Calculated properties

atomic F adsorbed on Al-terminated θ-CuAl2(001) precovered with 10.9 F per nm², 1.46 nm² cell
functional: rev-vdW-DF2
remark: the surface itself rearranges; the layer has a lower arrangement that the search missed; the search may have missed a lower arrangement of the layer; may include a further rebuilding of the surface
Δφ on adsorption: -0.61 eV
maximum harmonic vibrational wavenumber of the adsorbate: 430 1/cm

PH₃ adsorbed on the bare (111) facet of Al, molecular adsorption, coverage 0.91 nm⁻²
functional: r²SCAN+rVV10
ΔΦ: -0.62 eV

NF₃ adsorbed on the bare (0001) facet of Ti, molecular adsorption, coverage 0.84 nm⁻²
functional: r²SCAN+rVV10
remark: the slab's magnetism is unchecked; the slab's magnetism is probably much exaggerated; at best metastable, as a reacted form is lower in r2SCAN+rVV10
ΔΦ: -0.12 eV
unsigned net spin moment of the adsorbate by Hirshfeld population analysis: 0.22 μB